Formula, Space group, Functional, Remark, D(E) averaged from about 0.2 eV below to about 0.2 eV above E_F [states/eV per atom]
FeCoNi, P3m1, GGA-PBEsol, doubtful, 1.276
NbSnS₄, "P6̄m2, No. 187", rev-vdW-DF2, -, 0.655